DFT results

When a Br2Cl4Tl2W(001) slab [C2/m, #12] (11.4 Å thick) is calculated with PBEsol, the electronic density of states near the Fermi level (within about 0.2 eV) is 1.096 states/eV per atom. We ran PBEsol on a Bi atom occupying a Cd lattice site (Bi_Cd) in CdCu2S4Sn [Pmn21, #31] (sublattice concentration 1/4) and found that its substitutional energy is 1.83 eV. We ran PET-OMAD-S (machine-learned potential) on a Ta atom occupying a Zr lattice site (Ta_Zr) in InIr2Zr [P4/mmm, #123] (sublattice concentration 1/8) and found that its substitutional energy is 1.41 eV. We ran PBEsol on RuSi2Sr [P21/m, #11] and found that its enthalpy of formation is -0.61 eV/atom. We ran PBEsol on HfNb2Pd15Si3 [Cmmm, #65] and found that its volume is 15.1 Å³/atom. When an ordered InAs0.2Sb0.8(11-20) slab [R-3m, #166] (4.2 Å thick) is calculated with PBEsol, the work function φ is 4.52 eV. We ran HSE06+D3 on Mo2O8Zr [P-3m1, #164] (remark: doubtful: two programs disagree under rev-vdW-DF2) and found that its single-crystal elastic constant C11 is 116.7 GPa, its single-crystal elastic constant C12 is 55.81 GPa and its single-crystal elastic constant C44 is 15.64 GPa. We ran PBEsol on Bi2CsF7 [Cmmm, #65] and found that its volume is 19.5 Å³/atom. When Al3Ga2Mg2 [C2/m, #12] is calculated with r²SCAN, the enthalpy of formation is -0.06 eV/atom. When Bi2NiO12Sr2Te2 [R-3, #148] is calculated with SevenNet-l3i5 (machine-learned potential), the bulk modulus is 94 GPa. We ran N12 on a Hg2Te3Zn(010) slab [Cc, #9] (20.3 Å thick) and found that its electron affinity χ is 4.26 eV. When Ba2Bi3Li8Sb [Pm, #6] is calculated with LDA (remark: doubtful: it includes the strain energy of another functional's geometry), the ΔE_mix vs. R-3m Li4BaBi2 and R-3m Li4BaSb2 is 0.765 meV per atom. We ran r²SCAN on a Sb atom occupying a Ge lattice site (Sb_Ge) (site 3 of 3) in AgGe4La2Pt3 [C222, #21] (sublattice concentration 1/12) and found that its electronic density of states near the Fermi level (within about 0.4 eV) is 0.402 states/eV per atom. We ran MACE-MPA-0 (machine-learned potential) on a neutral Sn vacancy in La3SnSb2 [Immm] (30-atom cell, from the pure elements) and found that its formation energy E_f is 0.79 eV. We ran HSE12s on an ordered Sn0.25Ge0.75(110) slab [Pmm2, #25] (10.6-Å-thick slab passivated with hydrogen) (remark: doubtful: this k-mesh is coarse for a metal) and found that its VBM depth below vacuum is 4.82 eV. We ran PBEsol on S substituting for O (4-fold site) in La2Ni2O5 [C2/c] (1 in 20) (remark: doubtful: the moment doesn't fit the electron count, so bands are partly filled on this k-mesh) and found that its electronic density of states near the Fermi level (within about 0.4 eV) is 0.300 states/eV per atom, its degree of spin polarisation around EF is -31.77 %, its total spin magnetic moment of the cell is 4.66 μB and its maximum local spin moment is 0.929 μB. When a neutral In vacancy (4-fold site) in Sr2Ag4In3Al [P-4m2] (30-atom cell) is calculated with optB88-vdW, the electronic density of states near the Fermi level (within about 0.4 eV) is 0.515 states/eV per atom. We ran r²SCAN on BaCuScSe3 [Cmcm, #63] and found that its calculated widest gap in the density of states around EF is 0.870 eV and its calculated HOMO-LUMO energy gap ΔEHL is 0.870 eV. We ran HSE06 on the (100) surface of BiF3 [Pnma] (16.3 Å film) and found that its electron affinity χ is 2.53 eV. We ran HSE06 on the (001) surface of TiV3 [Cmcm] (6.3 Å film) and found that its calculated Eg is 0.00 eV. When the (010) surface of Sc7Ge2Te2 [Imm2] (6.9 Å film) is calculated with HSE06, the work function φ is 3.89 eV. When Mo2V5 [C2/m, #12] is calculated with LDA (remark: doubtful: it includes the strain energy of another functional's geometry), the enthalpy of formation is -0.08 eV/atom. When a Sb atom occupying a Pb lattice site (Sb_Pb) (site 1 of 3) in ordered PbS0.4Te0.6 [R-3m, #166] (sublattice concentration 1/20) is calculated with r²SCAN, the a is 4.462 angstrom, the c-axis lattice parameter is 54.31 angstrom, the doped-site bond distance d_avg, averaged over the 6 nearest neighbours is 3.121 angstrom and the volume change per atom is -0.391 %. When an AuCaSb(11-20) slab [P63mc, #186] (4.6 Å thick) is calculated with r²SCAN (remark: doubtful), the electron affinity χ is 3.34 eV.